compound	symmetry	system	theory	remark	static k value	observed
A-type La2O3	-	under uniaxial strain of +3% in the [11-20] direction	PBEsol+D3(BJ)	-	24.7	unstrained La2O3 (P-3m1): static permittivity 30 (approximate)
Sr3SeTe2	Immm	-	GGA-PBEsol	-	12.1	-
TaSbO5	P4/n	-	r2SCAN+D3(BJ)-ATM	-	19.3	-
Sr2HfZrO6	Cm	-	r2SCAN+D3(BJ)-ATM	-	12.5	-
Li4Ba2Ca2Sb3As	Cm	-	GGA-PBEsol	doubtful: it relaxed to a cell whose proportions differ from the given one's by over 8%	24.0	-
ScInAl2O6	P-3m1	-	GGA-PBEsol	-	13.3	-
CsRbSe	F-43m	-	GGA-PBEsol	-	6.6	-
MgCd2Se2Te	Imm2	-	r²SCAN	-	9.1	-
Al4BAs3Sb2	Cm	-	GGA-PBEsol	doubtful	12.7	-
NbVO5	P4/nmm	-	GGA-PBEsol	-	24.7	-
TiO2-II	-	-	GGA-PBEsol	-	67.6	TiO2 (rutile, P42/mnm): static permittivity 100 (298 K)
CsMgAs	P4/nmm	-	GGA-PBEsol	doubtful	12.4	-